{"formula": "K3Mn2As2F13", "sg": "C2/m, no. 12", "xc": "r2SCAN+U", "D_calc [g cm⁻³]": 3.36, "signed distance to the hull of all other phases (positive above) [meV/atom]": 29}
{"formula": "Ta2Fe3Ni", "sg": "P6_3/mmc, no. 194", "xc": "DFT-r2SCAN", "D_calc [g cm⁻³]": 12.43, "signed distance to the hull of all other phases (positive above) [meV/atom]": 27, "atomisation energy per atom [eV atom⁻¹]": 5.88, "N(EF) [per eV per atom]": 1.00}
{"formula": "LiNi2F5", "sg": "I4_1/amd, no. 141", "xc": "r2SCAN+U", "D_calc [g cm⁻³]": 3.63, "signed distance to the hull of all other phases (positive above) [meV/atom]": 95}
{"formula": "Y7Ni2B4C7", "sg": "I4/mmm", "xc": "DFT-r2SCAN", "D_calc [g cm⁻³]": 5.23, "signed distance to the hull of all other phases (positive above) [meV/atom]": -2, "atomisation energy per atom [eV atom⁻¹]": 6.41, "N(EF) [per eV per atom]": 0.25}